Calculated properties

Formula; Symmetry; System; Functional; Remark; Result
rhombohedral magnesium scandium titanium sulfide (Mg2ScTi3S8); R-3m; neutral Sc(Ti) defect, 28-atom cell; HSE06 hybrid DFT; -; electronic density of states near the Fermi level (within about 0.4 eV) 0.361 states/eV per atom
trigonal lithium titanium telluride (LiTiTe2); P-3m1; (10-10) face, 10.1 Å film; MACE-MPA-0 (machine-learned potential); -; surface energy per unit area 0.31 J m-2
hexagonal C2 Ga1 Ge1 Hf4; P-6m2; F(C) defect, 1 in 8; DFT (PBEsol); -; substitutional energy -0.08 eV
rhombohedral lithium calcium silver chloride (LiCa2AgCl6); R3; neutral V(Ca) defect (site 2 of 2), 30-atom cell, from the pure elements; DFT-LDA; doubtful: it includes the strain energy of another functional's geometry; E_f 8.18 eV
cubic intermetallic Mg2NiCu; Fm-3m; -; optPBE-vdW; -; "stiffness matrix element C44 61.66 GPa; polycrystalline Poisson's ratio ν (Hill average) 0.305"
orthorhombic intermetallic YNiGa; Pnma; (010) face, 6.4 Å film; r2SCAN meta-GGA; -; electronic density of states near the Fermi level (within about 0.2 eV) 0.820 states/eV per atom
tetragonal magnesium cadmium mercury telluride (Mg2Cd3HgTe6); P-4m2; Bi(Mg) defect, 1 in 8; DFT-LDA; doubtful: it includes the strain energy of another functional's geometry; substitutional energy 2.89 eV
HgZn5Te6; R3; Sb substituting for Te (site 2 of 4), 1 in 12; HSE06 hybrid DFT; -; substitutional energy 1.87 eV
tetragonal intermetallic YPtAu2; I-4m2; neutral Y(Au) defect (site 2 of 2), 36-atom cell; r2SCAN meta-GGA; -; "mean outward displacement of first-shell atoms from the defect site 0.037 Å; maximum displacement of a host atom from its unrelaxed position 0.162 Å"
CsAgBr2; P4/nmm; (100) surface, 10.4 Å film; DFT-LDA; -; ionization potential (IP) 5.61 eV
orthorhombic intermetallic WNi2; Immm; neutral V(W) defect, 27-atom cell, Ni-rich; DFT (PBEsol); -; E_f 2.21 eV
cubic intermetallic Ti2NbIn; Fm-3m; Mn(Ti) defect, 1 in 16; r2SCAN meta-GGA; doubtful: the cells may be in different spin or electronic states, so their differences needn't come from the stated change; "electronic density of states near the Fermi level (within about 0.4 eV) 0.815 states/eV per atom; spin polarization ratio near the Fermi energy -0.37 %; total spin magnetic moment of the cell 2.806 μ_B"
cubic Mg6 N1 Si2; Fm-3m; (111) face, 19.5 Å film; DFT (PBEsol); -; electronic density of states near the Fermi level (within about 0.2 eV) 0.313 states/eV per atom
orthorhombic intermetallic W2Ir5Pt; Amm2; Rh(Ir) defect (site 2 of 3), 1 in 20; DFT (PBEsol); -; substitutional energy -0.06 eV
RbKPdBr4; Pmmm; Ba substituting for Rb, 1 in 8; r2SCAN+D3(BJ); -; "computed maximum gap around the Fermi energy 1.381 eV; computed E_LUMO − E_HOMO 0.000 eV"
triclinic C1 In2 O7 Ta2; P1; middle pair; r2SCAN meta-GGA; doubtful: the reference from which the result counts may be unsound; pair interaction energy (negative = attractive) -0.150 eV
tetragonal intermetallic La5Au; P4/mmm; Ca(La) defect (next to 12 La), 1 in 20; MS0; -; electronic density of states near the Fermi level (within about 0.4 eV) 1.258 states/eV per atom
cubic intermetallic Zr4Fe3RuCo16; P-43m; -; DFT (PBEsol); -; cell volume per atom 12.3 Å3/atom
Ir2RhCo3; P3m1; (11-20) surface, 7.9 Å film; r2SCAN meta-GGA; -; computed energy band gap 0.00 eV
tetragonal Br1 Cl5 Rb2 Ru1; I4mm; -; DFT (PBEsol); -; "electronic density of states near the Fermi level (within about 0.2 eV) 0.644 states/eV per atom; spin polarization ratio near the Fermi energy -99.93 %; modulus of rigidity (Hill average) 7.04 GPa; VRH-averaged elastic modulus E 18.09 GPa; stiffness matrix element C11 24.67 GPa; stiffness matrix element C12 7.02 GPa"
monoclinic ordered WS1.5Te0.5; P2/m; freestanding sheet, 2 layers; r2SCAN+D3(BJ)-ATM+SOC; -; computed energy band gap 1.28 eV
monoclinic sodium bismuth hafnium oxide (NaBiHf2O6); C2/m; neutral Na(Hf) defect, 30-atom cell; DFT-LDA; -; "computed maximum gap around the Fermi energy 1.874 eV; computed E_LUMO − E_HOMO 0.000 eV"
Sc4AgIn2Ga; R-3m; (10-10) surface, 4.2 Å film; r2SCAN meta-GGA; -; electronic density of states near the Fermi level (within about 0.2 eV) 0.948 states/eV per atom
tetragonal rhodium platinum nickel germanide (RhPtNi2Ge2); P4mm; neutral Rh(Ni) defect, 24-atom cell, from the pure elements; DFT (PBEsol); -; E_f 0.42 eV
tetragonal intermetallic V4Cr5; I4/mmm; (110) face, 18.3 Å film; HSE06 hybrid DFT; -; electronic density of states near the Fermi level (within about 0.2 eV) 0.645 states/eV per atom
tetragonal ordered Ga0.8Al0.2Sb; I-4m2; (100) face, 8.7 Å film; HISS; -; electron affinity (EA) 3.83 eV
orthorhombic intermetallic LaCo2Ga5; Immm; (100) face, 7.9 Å film; BEEF-vdW; -; work function φ 4.46 eV
cubic calcium zinc nitride (Ca3ZnN); Pm-3m; -; RPA@r2SCAN; -; ΔH_f -0.50 eV per atom
tetragonal intermetallic NiAl8; I4/mmm; -; DFT (PBEsol); -; electronic density of states near the Fermi level (within about 0.4 eV) 0.430 states/eV per atom
trigonal ordered Hf0.5Zr0.5TaTe4; P-3m1; I(Te) defect (site 1 of 4), 1 in 24; optB88-vdW; -; electronic density of states near the Fermi level (within about 0.4 eV) 0.476 states/eV per atom
LaPdZn; Pnma; Li substituting for Zn, 1 in 8; r2SCAN meta-GGA; -; "cell parameter a 7.229 Å; lattice constant b 4.373 Å; lattice constant c 8.208 Å; mean distance between the dopant and its 4 nearest neighbours 2.786 Å; relative variation of the volume per atom 0.656 %"
tetragonal intermetallic MgLa2Ga2; P4/mbm; Zn(Ga) defect, 1 in 12; MACE-MPA-0 (machine-learned potential); -; substitutional energy 0.71 eV